{"formula": "cubic Ge", "sg": "Fd-3m", "case": "under uniaxial compression along [111], all other stress components relaxed", "xc": "PBEsol", "remark": "not checked against measurements", "ideal strength in compression (first peak of true stress vs. strain) [GPa]": 17.0, "nominal compressive strain at the stress maximum [%]": 15}
{"formula": "amorphous InGaZnO4 of low density (5.24 g/cm³)", "case": "H atom (neighbours Ga at 1.62 Å (which has 3 O), In at 2.31 Å (5 O); nearest O at 2.78 and 2.79 Å) at an O vacancy holding one H (charge -1; as H on metal; the missing O was bonded to 2 In and 1 Ga; nearest metals Ga at 1.8 Å, In at 2.2 Å, In at 2.5 Å, Ga at 3.2 Å and In at 3.5 Å)", "xc": "HSE06 on r2SCAN geometries", "remark": "such values missed their lab check, which had only other elements; a learned potential made the glass; metals trap two of the electrons, and in HSE06 such forms are almost never as stable as charge +1; includes a lasting rearrangement of the glass", "C_Q(²H) [MHz]": 0.066, "quadrupole asymmetry parameter η": 0.06}
{"formula": "reaction of [Ca(H2O)9]²⁺ with C4H4O6²⁻ in water to give [Ca(C4H4O6)(H2O)5] and 4 H2O", "case": "ligand, in any protonation state: L-tartrate", "xc": "LC-ωPBE-D3(BJ)/SMD//B3LYP-D4 with no outer waters", "remark": "the same calculation in ωB97M-V/SMD missed its lab check; the method's mean absolute error on like measurements is 8.8 log units", "log stability constant (log₁₀ K) at 25 °C": 11.7}
{"formula": "amorphous gallium zinc oxide with an atomic Ga:Zn ratio of 5:1", "case": "Ga atom (with a share of the trapped electrons; neighbours O at 1.90, 1.91 and 2.09 Å; nearest metal Ga at 2.54 Å; 1.79 Å from the defect) at an O vacancy holding one H (charge -1; as H on metal; the missing O was bonded to 2 Ga and 1 Zn; nearest metals Ga at 1.2 Å, Ga at 1.8 Å, Zn at 2.5 Å, Ga at 3.3 Å and Ga at 3.3 Å)", "xc": "r²SCAN", "remark": "such values missed their lab check; a learned potential made the glass; metals trap two of the electrons, and in HSE06 such forms are almost never as stable as charge +1", "nuclear quadrupole coupling constant C_Q of ⁷¹Ga [MHz]": -31.5, "quadrupole asymmetry parameter η": 0.74}
{"formula": "H-terminated Si(100)-(2×1), one H per surface dimer atom", "case": "reaction [C4H9O3P]H* + HfCl4 → [C4H9O3P]HfCl3* + HCl at a full inhibitor layer of butylphosphonic acid (bound by BuPO3H2 + H* → PC4H10O3* + H2; 5.1 per nm²), less one molecule per cell,, surface cell area 1.18 nm²", "xc": "r2SCAN+rVV10", "remark": "not checked against measurements; from a constrained structure, not a true saddle; the products lie above the transition state", "ETS − E(separated reactants) [eV]": 0.02}
{"formula": "bare Cu(111)", "case": "Br atom (bonded to Ti, and to 2 Cu of the surface; one of 2 alike) of intact adsorbed TiBr4, coverage 1.14 per nm²", "xc": "r2SCAN ΔSCF on r2SCAN+rVV10 geometries", "remark": "its lab check passed, but had no case like this", "binding energy Eb of the bromine 3d5/2 level with respect to the Fermi energy after calibration to one experimental line [eV]": 69.04}
{"formula": "rupture of the Si–O bond of the HSQ model compound SiH3–OSiH3 by the combined action of HF and H3O⁺ in aqueous media", "case": "reactants plus 3 explicit H2O, preformed etchant complex conc. 1 M, associative mechanism", "xc": "DLPNO-CCSD(T)/CBS//B3LYP-D4 plus ωB97M-V/SMD solvation", "remark": "this method missed its lab check; in ωB97M-V/SMD it lies below a neighboring minimum, so is no barrier from that side", "Gibbs energy change at 25 °C on going from the separated reactants to transition state 1 (Si-F formation accompanied by 2 H transfers) [kJ/mol]": 62.2, "Gibbs free energy of the second transition state (H transfer) relative to the separated reactants at 25 °C [kJ/mol]": 54.9}
{"formula": "gas-phase ion-pair formation e⁻ + PhOMe → OPh⁻ + CH3⁺ + e⁻", "case": "parent molecule: anisole", "xc": "PBE0-D3(BJ)//ωB97X-D3(BJ)", "remark": "not checked against measurements", "thermodynamic threshold energy at 0 K [eV]": 10.47}